Computed values

monoclinic TlZnInI₂Br₄ in C2, no. 5
functional: PET-OMAD-S+D3(BJ) (machine-learned potential)
remark: without LO-TO splitting
maximum zone-center phonon frequency (no LO-TO splitting): 188 1/cm

SbSe in P-3m1
functional: r2SCAN+D3(BJ)
remark: without LO-TO splitting
maximum zone-center phonon frequency (no LO-TO splitting): 204 1/cm

monoclinic Cs₂SrMg₂S₄ in C2/m, no. 12, +1.6% biaxial strain in the (001) plane
functional: HSE
remark: without LO-TO splitting
maximum zone-center phonon frequency (no LO-TO splitting): 383 1/cm

monoclinic Ag₄ZrTe₃S in Cm, no. 8
functional: GGA-PBEsol
remark: without LO-TO splitting
maximum zone-center phonon frequency (no LO-TO splitting): 358 1/cm

tetragonal LaIrAs in I4₁md, no. 109
functional: GGA-PBEsol
remark: without LO-TO splitting
maximum zone-center phonon frequency (no LO-TO splitting): 247 1/cm

monoclinic KSeO₂F in P2₁/m, no. 11
functional: MACE-MPA-0 (machine-learned potential)
remark: without LO-TO splitting
maximum zone-center phonon frequency (no LO-TO splitting): 843 1/cm

LuGa2N3 in Imm2, on the lattice of LuAl2N3
functional: SevenNet-0+D3(BJ) (machine-learned potential)
remark: without LO-TO splitting
maximum zone-center phonon frequency (no LO-TO splitting): 665 1/cm

Sr2Ag in Pnnm, at 1 GPa
functional: GGA-PBEsol
remark: without LO-TO splitting
maximum zone-center phonon frequency (no LO-TO splitting): 138 1/cm

tetragonal AuCu₄ in I4/m, no. 87
functional: HSE
remark: without LO-TO splitting
maximum zone-center phonon frequency (no LO-TO splitting): 194 1/cm

cubic Lu₃Zr in Pm-3m, no. 221, on the lattice of Sc3Zr
functional: MACE-MPA-0 (machine-learned potential)
remark: without LO-TO splitting
maximum zone-center phonon frequency (no LO-TO splitting): 100 1/cm

hexagonal Y₂In in P6₃/mmc, no. 194, +2.4% uniaxial strain along [1-100]
functional: r²SCAN
remark: without LO-TO splitting
maximum zone-center phonon frequency (no LO-TO splitting): 166 1/cm

Fe2Co in I4/mmm, at 8 GPa
functional: r²SCAN
remark: without LO-TO splitting
maximum zone-center phonon frequency (no LO-TO splitting): 347 1/cm

trigonal Ru₂Al₂Ge in P-3m1, no. 164
functional: GGA-PBEsol
remark: without LO-TO splitting
maximum zone-center phonon frequency (no LO-TO splitting): 365 1/cm

rhombohedral YTiN₂ in R-3m, no. 166
functional: HSE03
remark: without LO-TO splitting
maximum zone-center phonon frequency (no LO-TO splitting): 600 1/cm

tetragonal TaPd₂Ni in P4/mmm, no. 123, -3.6% biaxial strain in the (001) plane
functional: EAM (force field)
remark: doubtful: it relaxed to a cell whose proportions differ from the given one's by over 8%; without LO-TO splitting
maximum zone-center phonon frequency (no LO-TO splitting): 266 1/cm

beta-Al₂TiO₅ in Cmcm, no. 63, +1.5% biaxial strain in the (100) plane
functional: r²SCAN
remark: without LO-TO splitting
maximum zone-center phonon frequency (no LO-TO splitting): 871 1/cm

monoclinic K₂Ag₂ThS₄ in C2/m, no. 12, -0.8% uniaxial strain along [100]
functional: HSE
remark: without LO-TO splitting
maximum zone-center phonon frequency (no LO-TO splitting): 287 1/cm

orthorhombic CsPbBr₃
functional: GGA-PBEsol
remark: without LO-TO splitting
maximum zone-center phonon frequency (no LO-TO splitting): 145 1/cm

monoclinic KBiO₂ in C2/c, no. 15, +3% biaxial strain in the (010) plane
functional: r²SCAN
remark: without LO-TO splitting
maximum zone-center phonon frequency (no LO-TO splitting): 532 1/cm

tetragonal Sc₃AgGa₂ in P4/mmm, no. 123
functional: GGA-PBEsol
remark: without LO-TO splitting
maximum zone-center phonon frequency (no LO-TO splitting): 227 1/cm

tetragonal YIn₂AlN₄ in I-4, no. 82
functional: r²SCAN
remark: without LO-TO splitting
maximum zone-center phonon frequency (no LO-TO splitting): 646 1/cm

tetragonal Ba₂InO₃Br in P4/nmm, no. 129, +2% biaxial strain in the (001) plane, other dimensions held
functional: GGA-PBEsol
remark: without LO-TO splitting
maximum zone-center phonon frequency (no LO-TO splitting): 570 1/cm

orthorhombic Si₂CGe in Fmm2, no. 42, -0.8% uniaxial strain along [001]
functional: GFN1-xTB (tight binding)
remark: without LO-TO splitting
maximum zone-center phonon frequency (no LO-TO splitting): 605 1/cm

hexagonal LuCuO₂ in P6₃/mmc, no. 194
functional: GGA-PBEsol
remark: without LO-TO splitting
maximum zone-center phonon frequency (no LO-TO splitting): 738 1/cm